We ran spline MEAM (force field) on fcc titanium and found that its E − E_hcp is 38.72 meV/atom. We ran r2SCAN on face-centered cubic ruthenium (remark: doubtful) and found that its E − E_hcp is 132.9 meV/atom.